(100)-oriented O'3-NaNiO₂ surface (C2/m), 7.5 Å thick film by DFT-LDA (remark: doubtful: it includes the strain energy of another functional's geometry) → surface formation energy 1.29 J/m²
Sr2Pd2Ga (C2/c), (100) surface, 9.8 Å film by rMS-RPBEl (remark: doubtful: it includes the strain energy of another functional's geometry) → surface formation energy 0.58 J/m²
(001)-oriented BaY₃Ru surface (Pmma), 6.6 Å thick film by PET-MAD-S 1.6 (machine-learned potential) → surface formation energy 0.53 J/m²
(010)-oriented ordered Mg₀.₂₅Zn₀.₇₅O surface (P2₁/m), 7.5 Å thick film by DFT (PBEsol) → surface formation energy 1.78 J/m²
(100)-oriented V₃Co₇ surface (C2/m), 6.2 Å thick film by MACE-MPA-0 (machine-learned potential) → surface formation energy 2.68 J/m²
(112̄0)-oriented KCuSe surface (P6₃/mmc), 6.2 Å thick film by DFT (PBEsol) → surface formation energy 0.39 J/m²
(112̄0)-oriented BaAgSi surface (P6₃/mmc), 10.9 Å thick film by HISS (remark: doubtful: it includes the strain energy of another functional's geometry) → surface formation energy 0.76 J/m²
(001)-oriented V₂MoO₆ surface (P4₂/mnm), 16.5 Å thick film by MACE-MPA-0 (machine-learned potential) → surface formation energy 1.15 J/m²
(110)-oriented Fe₅Pt₂PdNi₂ surface (Pmmm), 8.5 Å thick film by EAM (force field) → surface formation energy 1.93 J/m²
(112̄0)-oriented BaCuTeO₆ surface (P312), 5.1 Å thick film by SevenNet-0 (machine-learned potential) → surface formation energy 0.60 J/m²
(100)-oriented ordered AlAs₀.₂Sb₀.₈ surface (Imm2), 8.6 Å thick film by HSE06 hybrid DFT → surface formation energy 0.63 J/m²
GdAlO3 perovskite (Pnma), (100) surface, 10.6 Å film by SevenNet-l3i5 (machine-learned potential) → surface formation energy 1.33 J/m²
(110)-oriented Co₄Pt₅Zn surface (P4/mmm), 5.7 Å thick film by r2SCAN meta-GGA → surface formation energy 2.05 J/m²
(001)-oriented SmVO₃ surface (Pnma), 8.1 Å thick film by CHGNet 0.3.0 (machine-learned potential) → surface formation energy 0.85 J/m²
(110)-oriented CaY₄Rh₅ surface (P4/mmm), 4.8 Å thick film by HSE06 hybrid DFT (remark: doubtful: it includes the strain energy of another functional's geometry) → surface formation energy 1.19 J/m²
(101)-oriented Mg₅Pt₃ surface (I4/mcm), 7.0 Å thick film by r²SCAN+SOC (remark: doubtful: it includes the strain energy of another functional's geometry) → surface formation energy 1.17 J/m²